Simulation summary

r²SCAN on HSE06 geometries predicts that Al on Ga's site next to Li on Ga's site in β-Ga2O3 (space group C2/m) (charge +1, spin 3/2, on the Ga site with 4 O at a mean 1.84 Å and the Ga site with 6 O at a mean 2.00 Å, about C1 symmetry, nucleus: Ga with 4 O at 1.82 to 1.89 Å, 3.64 Å from the atom with the most spin) (remark: the ground state is unsure; the sign means little, as η is near 1) has a quadrupole coupling eQVzz/h of ⁶⁹Ga of 21.0 MHz.